Computed values

- rhombohedral PbCdSeTe (space group R3m), at 1.5 GPa: DFT (r2SCAN) unit-cell edge length a 4.292 Å, c-axis length 21.00 Å, density 7.823 g/cm^3, average nearest-neighbour interatomic distance 2.960 Å, minimum first-shell distance around Se 2.872 Å, maximum first-shell Se–neighbour separation r_max 3.074 Å
- tetragonal Pb3ZrSn2O9 (space group P4/mmm), on the lattice of Pb3ZrTi2O9: DFT (r2SCAN) (remark: doubtful) hole effective mass (harmonic mean over directions) 0.562 m_e
- AlB2-type YB2 (space group P6/mmm): rev-vdW-DF2 bulk modulus B_0 166 GPa
- trigonal Al4B4N5As3 (space group P3m1): MACE-MPA-0 (machine-learned potential) volume 12.0 A^3/atom
- Cs2SnSe3 (space group C2/m): PBE0 computed minimum direct band gap 3.485 eV
- NbSiC2 (space group P63mc): DFT (PBE) DOS near E_F (about ±0.2 eV) 0.418 states/eV per atom
- monoclinic Ti2Mo3Ni (space group Cm), at 1.5 GPa: DFT-LDA DOS near E_F (about ±0.2 eV) 1.142 states/eV per atom
- trigonal NaLi5P2 (space group P3m1), +2% biaxial strain in the (0001) plane, other dimensions held: DFT (PBEsol) (remark: without LO-TO splitting) highest phonon wavenumber at q = 0 (without LO–TO splitting) 445 cm-1